Simulation summary

We ran PBEsol on RbTlPb$_{2}$Cl$_{6}$ [No. 146] (keeping the KTlPb$_{2}$Cl$_{6}$ lattice) and found that its computed smallest direct gap is 2.741 eV.
We ran AM05 on TiZnGa$_{2}$ [No. 123] and found that its density of states within about 0.2 eV of the Fermi level is 0.280 states/eV per atom and its mean Fermi velocity is 6.745 10⁵ m/s.
When L12 Al3Y [Pm-3m] is calculated with HSE12, the computed band gap is 0.00 eV.
We ran HSE06 on BaMgAsBr [No. 129] ((110) in-plane biaxial strain of -1%) and found that its lowest optical phonon at the zone centre (negative if imaginary) is 43.14 cm⁻¹.
We ran PBEsol on In$_{2}$Ga$_{3}$BN$_{6}$ [No. 25] and found that its hole mass (harmonic mean over directions) is 0.315 m_e.
We ran HSE06 on FeGe [No. 221] and found that its highest zone-centre vibration of the computed cell is 314.1 cm⁻¹.
When Pt3Au2 [R-3m] (+1.5% shear strain between [11-20] and [0001]) is calculated with HSE06, the density of states within about 0.2 eV of the Fermi level is 0.700 states/eV per atom, the energy relative to the unstrained cell is 0.270 meV/atom and the shear stress is 0.372 GPa.
We ran rVV10 on PtAg$_{5}$ [No. 187] and found that its density of states within about 0.2 eV of the Fermi level is 0.343 states/eV per atom.